When a free-standing (101) film of 6 cation layers cut from tetragonal (P42/nmc) ZrO2 (indexed on a 3.6 × 3.6 × 5.2 Å cell, bare, doped with 1 Si for Zr per 45 Å² cell, dopants in the middle layers) is calculated with one-shot HSE06 on r2SCAN+rVV10 orbitals and geometries (remark: not checked against measurements; the k-mesh can miss a band edge), the ionization potential (IP) at the face with the higher vacuum level is 7.95 eV, the E_vac − E_VBM at the surface with the lower E_vac is 7.86 eV, the electron affinity of the surface with the higher vacuum level is 2.42 eV, the electron affinity (E_vac − EC), lower-E_vac surface is 2.33 eV and the calculated electronic band gap (counting any surface states) is 5.53 eV.
When a free-standing wurtzite (P6_3mc) ZnO(0001) slab with 4 cation layers (2×2 cell, with 1 × (O²⁻ added on the positive face and O²⁻ taken off on the negative face) per 36 Å² cell) is calculated with one-shot HSE06 on r2SCAN+rVV10 orbitals and geometries (remark: not checked against measurements; the k-mesh can miss a band edge), the ionization potential of the positively poled surface is 6.94 eV, the VBM depth below the vacuum level of the negative polar face is 6.98 eV, the electron affinity E_vac − EC on the side with positive bound polarization charge is 5.36 eV, the electron affinity (EA) on the face with negative polarisation charge is 5.40 eV and the calculated electronic band gap (counting any surface states) is 1.58 eV.
We ran r2SCAN+rVV10 on a free-standing (100) film of 6 cation layers cut from antipolar orthorhombic (Pbca) HfO2 (indexed on a 10.0 × 5.2 × 5.0 Å cell, at +3% biaxial strain, bare) (remark: not checked against measurements; it may have no barrier to the lower form; only metastable; the k-mesh can miss a band edge) and found that its ionisation energy I (mean of top and bottom faces) is 7.45 eV, its electron affinity averaged over both surfaces is 3.30 eV and its calculated electronic band gap (counting any surface states) is 4.15 eV.
We ran HSE06 on r2SCAN+rVV10 geometries on an unsupported 3-cation-layer (001) slab cleaved from ferroelectric o-Hf0.5Zr0.5O2 (Pca21) (spontaneous polarization along c, Hf/Zr/Hf/Zr plane sequence, bare slab) (remark: this method missed its lab check; it may have no barrier to the lower form; only metastable; the k-mesh can miss a band edge) and found that its bulk-referenced IP on the positive side of the polarization is 6.97 eV and its ionization energy from the bulk VBM at the negative polar surface is 9.55 eV.